Ca2VPt3Si4 (space group P-4m2); r²SCAN; principal component of the electric field gradient at the calcium site 0.83 ×10²¹ V/m²; η of the EFG at Ca 0.15; Ca quadrupolar coupling magnitude 0.819 MHz; position of the highest-frequency peak in the calcium NQR spectrum 0.175 MHz; principal component of the electric field gradient at the vanadium site 1.53 ×10²¹ V/m²; η of the EFG at V 0.00